DFT results

Formula, Symmetry, System, Theory, Remark, Result
Mo4TaTi2W2, C2/m, "(1 0 0) surface plane, thickness t = 6.4 Å", PBEsol, -, γ_surf 3.36 J m⁻²
Co6HfZn5, Cmmm, -, MACE-MPA-0 (machine-learned potential), without LO-TO splitting, ω_max(Γ) 254 cm-1
PdSrTe, I4_1md, "(1 1 0) surface plane, thickness t = 9.4 Å", HSE06, -, theoretical lowest direct band-gap energy E_dir 1.097 eV
FeN2Sr, -, "(110) film, about 9 Å thick, orientation given in the ordered crystal's axes, with phosphorus in place of the outermost nitrogen", PBEsol, -, work function φ 3.26 eV
InNiPdZn, F-43m, "(1 1 0) surface plane, thickness t = 6.5 Å", r2SCAN, -, γ_surf 1.13 J m⁻²
S3Se3Sn2Zr, P3m1, "chlorine incorporated on the sulfur sublattice (site 3 of 3), site fraction 1/12", SevenNet-0+D3(BJ) (machine-learned potential), -, substitution energy E_sub -0.62 eV
As4Sc5Se, I4/m, "neutral scandium vacancy (next to 5 As and 1 Se), 30-site supercell, all Δμ = 0 relative to the elemental phases", HSE06, doubtful: it includes the strain energy of another functional's geometry, E_form 3.97 eV
Cd5SSeTe3, Cm, -, Stillinger-Weber (force field), -, average volume per atom 30.7 Å³ per atom